PET-OMat-S+D3(BJ) (machine-learned potential) predicts that AuInBr4 [C2/m] has a volume of 29.5 Å³ per atom. WC predicts that YTaO4 [P-4m2] (at 3 GPa) has a calculated band gap of 2.26 eV. Measurements on YTaO4 (phase not stated) at ambient pressure find an optical gap of 5.2 eV (luminescence excitation spectrum). rev-vdW-DF2 gives PbZnO2 [P4/nmm] a calculated band gap of 1.30 eV. DFT-PBEsol predicts that cubic perovskite AlBiO₃ has a volume of 10.6 Å³ per atom. DFT-PBE predicts that monoclinic intermetallic Ag₃Cu₃Sn₂ [Pm] (+2% uniaxial strain along [001]) has a volume of 17.4 Å³ per atom. DFT-PBEsol predicts that tetragonal MgMnTe₂ (magnesium manganese telluride) [P4̄m2] (remark: not the ground state) has a calculated band gap of 0.59 eV. DFT-PBE predicts that rhombohedral Sc₃PTe₇ [R3m] (at 4 GPa) has a density of states within about 0.4 eV of the Fermi level of 0.405 states/eV per atom. rigid-ion Morse (force field) predicts that trigonal BaSr₂O₃ (barium strontium oxide) [P3̄m1] (-3% uniaxial strain along [0001], other dimensions held) has an energy relative to the unstrained cell of 5.288 meV/atom and a uniaxial stress, positive in tension of -3.137 GPa. DFT-PBE predicts that orthorhombic intermetallic Ag₉InSnBi [Amm2] (+0.75% uniaxial strain along [100]) has a density of states within about 0.4 eV of the Fermi level of 0.280 states/eV per atom. rev-vdW-DF2 gives monoclinic GaInSe₂Te [Cm] a density of 5.986 g/cm³, a mean distance to the nearest neighbour of 2.662 Å, a lattice constant a of 19.39 Å, a lattice constant b of 3.869 Å, a lattice constant c of 7.036 Å and a β of the conventional cell of 98.73 °. DFT-PBEsol predicts that trigonal ordered PbHgS₁.₅Se₀.₅ [P3m1] (at 4.5 GPa) has a lattice constant a of 4.089 Å, a lattice constant c of 15.34 Å, a density of 7.405 g/cm³, a mean distance to the nearest neighbour of 2.593 Å, a shortest distance from Se to its first shell of neighbours of 2.581 Å and a longest distance from Se to its first shell of neighbours of 2.581 Å. PET-OMat-S (machine-learned potential) predicts that orthorhombic ZrPdSi₂ (zirconium palladium silicide) [Pmc2₁] has a shear modulus (Hill average) of 46.71 GPa, a Young's modulus (Hill average) of 125.2 GPa, a Poisson's ratio (Hill average) of 0.340, a longitudinal speed of sound in a polycrystal of 5.490 km/s, a transverse speed of sound in a polycrystal of 2.703 km/s and an elastic Debye temperature of 355.1 K. PBE0@PBE predicts that rutile SnO₂ [P4₂/mnm] (-1% uniaxial strain along [001]) has a calculated smallest direct gap of 3.507 eV. When SnO2 (P42/mnm) is measured, the band gap is 3.7 eV (n-type). DFT (r2SCAN) gives orthorhombic Ti₈CN₇ [Cmmm] (+3% biaxial strain in the (001) plane, other dimensions held) a density of states within about 0.4 eV of the Fermi level of 0.421 states/eV per atom, an energy relative to the unstrained cell of 34.89 meV/atom and a mean in-plane stress, positive in tension of 18.25 GPa. HSE06@PBE gives rhombohedral ordered InGa₀.₅Al₀.₅O₃ [R3] (+1% biaxial strain in the (0001) plane) a calculated smallest direct gap of 3.880 eV. DFT (LDA) gives 2H-Si₀.₅Ge₀.₅ (-1.2% biaxial strain in the (11-20) plane) an energy relative to the unstrained cell of 3.685 meV/atom and a mean in-plane stress, positive in tension of -2.360 GPa.